First-principles data

At the r²SCAN+U+rVV10 level, monoclinic rubidium iron bromide (RbFe<sub>2</sub>Br<sub>8</sub>) [C2/m, #12] shows a maximum sphere-projected spin moment of 3.83 Bohr magnetons.